| crystal | symmetry | system | method | remark | result |
|---|---|---|---|---|---|
| trigonal Pb6S2Se3Te | P-3m1 | neutral S vacancy (V_S), 36-atom simulation cell | HISS | - | calculated widest gap near the Fermi level 0.567 eV; calculated gap between filled and empty levels 0.567 eV |
| rhombohedral BaIrNiCu | R3m | (11-20) face, 4.2 Å thick | HISS | doubtful | work function 3.57 eV |
| tetragonal TiAgCuAl9 | P4mm | Al-site Cd (Cd_Al) (next to 8 Al, 2 Cu and 2 Ti), on 1 of 36 sublattice sites | DFT-r2SCAN | - | density of states within about 0.4 eV of the Fermi level 0.379 states/eV per atom |
| BaPtGa2 | R-3m | (11-20) surface, 6.4 Å film | DFT-r2SCAN | - | mean distance to the nearest neighbour 2.727 Å; distance between the film's outermost nuclei 4.928 Å; shortest distance between two atoms 2.509 Å |
| hexagonal Ti2Co3Ge | P63/mmc | (10-10) face, 12.5 Å thick | DFT-HSE06 | - | calculated band gap 0.00 eV |
| orthorhombic RbBaBr3 | Pmmn | (100) face, 4.9 Å thick | PBEsol+D3(BJ) | - | ionization potential 5.64 eV |
| orthorhombic RuWO5 | Amm2 | O-site N (N_O) (next to 1 Ru and 2 W), -0.75% biaxial strain in the (100) plane (indexed on the ordered cell), 20% N doping | HSEsol | - | density of states within about 0.4 eV of the Fermi level 0.144 states/eV per atom |
| Zr2CuGe4 | Cmcm | Al substituting for Ge (site 2 of 4), 12.5% Al | DFT-r2SCAN | - | density of states within about 0.4 eV of the Fermi level 0.324 states/eV per atom |
| ScGaAl2N4 | Cmmm | - | DFT-r2SCAN | - | lattice constant a 5.956 Å; lattice constant b 8.425 Å; lattice constant c 3.002 Å |
| tetragonal FeCuO | P4/nmm | free-standing 2D crystal, layer count 2 | rVV10+SOC | not the ground state | density of states within about 0.2 eV of the Fermi level 0.755 states/eV per atom; largest spin moment on one atom 3.027 μB; largest orbital moment on one atom, in size 0.038 μB |
| rhombohedral CaTaN2 | R-3m | (10-10) face, 9.1 Å thick | HISS+SOC | - | density of states within about 0.2 eV of the Fermi level 0.269 states/eV per atom |
| Ni2ZnSnPb3 | Cm | - | DFT-PBEsol | - | density of states within about 0.4 eV of the Fermi level 0.433 states/eV per atom; energy of mixing from Ni2ZnSn4 and Ni2ZnPb4 in the R-3m structure 0.902 meV/atom |
| monoclinic Sb4O5Br2 | P21/c | neutral Br vacancy (V_Br), vs. pure elements, 44 atoms/cell | PET-OMat-S (machine-learned potential) | - | defect formation energy 1.66 eV |
| YAu2In | - | (110)-oriented slab, thickness ≈ 7 Å | DFT-HSE06 | - | work function 3.83 eV |
| orthorhombic NbRuCoAg | Pmmm | Ru-site Pt (Pt_Ru), with 12.5% platinum | DFT-PBEsol | - | lattice constant a 3.582 Å; lattice constant b 3.902 Å; lattice constant c 4.050 Å; mean distance from the doped site to its 12 nearest neighbours 2.745 Å; change in volume per atom 0.326 % |
| trigonal Zr8NO2 | P-3m1 | (10-10) face, 11.7 Å thick | DFT-PBEsol | - | surface energy 1.60 J/m² |